Calculations on Ba₂Zn₂AsSbF₂ in P4mm with DFT (LDA) yield a bulk modulus B of 60 GPa. With DFT-PBEsol, we obtain for NbPt₂Cu in Pmmm a bulk modulus B of 246 GPa. Calculations on MgHfNi₂ in Fm-3m with DFT-HSE06 yield a bulk modulus B of 132 GPa. With DFT-r2SCAN, we obtain for La₂MgScNi₄Ga₄ in C2/m a bulk modulus B of 91 GPa. Calculations on Tl₂AgIrCl₆ in P-3m1 with DFT-PBEsol yield a bulk modulus B of 14 GPa. Calculations on NbVWSi₆ in Fmm2 with DFT-PBEsol yield a bulk modulus B of 199 GPa. Calculations on VNbSiGe in Pmm2 with DFT-PBEsol yield a bulk modulus B of 172 GPa. With r²SCAN+rVV10, we obtain for SnGeSb₂S₅ in R3m a bulk modulus B of 29 GPa. With DFT-r2SCAN, we obtain for Sc6Ga2N in Fm-3m a bulk modulus B of 84 GPa. Calculations on BeZn₄Se₃Te₂ in Imm2 with PET-OMat-S (machine-learned potential) yield a bulk modulus B of 53 GPa. Calculations on ZnCd₃SeS₂Te in Cm with PET-OMat-S (machine-learned potential) yield a bulk modulus B of 47 GPa. With HSE03, we obtain for NbVNi2 in Imma a bulk modulus B of 212 GPa. With PET-OMAD-S (machine-learned potential), we obtain for SrMg₃O₄ in Cmmm a bulk modulus B of 130 GPa. Calculations on Zr₂WC₂ in R3m with PET-OMat-S (machine-learned potential) yield a bulk modulus B of 208 GPa. Calculations on Ca₄BiSe₂I in I4/mmm with PET-OMat-S (machine-learned potential) yield a bulk modulus B of 36 GPa. With DFT-PBEsol, we obtain for V5Ni in Cmmm a bulk modulus B of 206 GPa. With DFT (LDA), we obtain for CaInAlCl₆ in P312 a bulk modulus B of 23 GPa. Calculations on RuAuZn₂ in Fm-3m with DFT-PBEsol yield a bulk modulus B of 184 GPa. As measured, BaO (halite, Fm-3m) has a bulk modulus of 66.2 GPa (isothermal). With PET-OMAD-S (machine-learned potential), we obtain for BaO in P6₃/mmc a bulk modulus B of 59 GPa. With DFT-HSE06, we obtain for ZrHfMo in P3m1 a bulk modulus B of 132 GPa. With PET-MAD-S 1.6 (machine-learned potential), we obtain for Be₂SiCN₄ in I2₁2₁2₁ a bulk modulus B of 258 GPa. With DFT-PBEsol, we obtain for Y₂AuPd in Fm-3m a bulk modulus B of 98 GPa. Calculations on CsHgBiF6 in P312 with HISS yield a bulk modulus B of 21 GPa. Calculations on Cd₄SnS₅ in I4/mmm with DFT-PBEsol yield a bulk modulus B of 77 GPa. Calculations on BaSrSc₂S₆ in Cm with MACE-MPA-0+D3(BJ) (machine-learned potential) yield a bulk modulus B of 44 GPa. Calculations on SnHf₂SiO₈ in C2/m with DFT-PBEsol yield a bulk modulus B of 218 GPa. Calculations on CrMn₂Ni in Fm-3m with MEAM (force field) yield a bulk modulus B of 160 GPa. Calculations on In4AlGaN4Sb2 in P1 with MACE-MPA-0 (machine-learned potential) yield a bulk modulus B of 84 GPa. With DFT-PBEsol, we obtain for InGa₃PSb₃ in P3m1 a bulk modulus B of 53 GPa. Calculations on Cd₂MnI₆ in P-31m with rVV10 yield a bulk modulus B of 21 GPa. With DFT-PBEsol, we obtain for NbOsAs in F-43m a bulk modulus B of 215 GPa. With DFT-PBEsol, we obtain for CsKNa₂S₂ in P4mm a bulk modulus B of 24 GPa.